DFT results

| Compound | Symmetry | System | Method | Emission FWHM at room temperature for hole capture in charge state +1 [eV] |
|---|---|---|---|---|
| rhombohedral BaTiO₃ | - | interstitial barium | HSE06 hybrid DFT | 0.67 |
| α-Al2O3 | R-3c | interstitial Ni | r2SCAN with HSE06 band edges | 0.86 |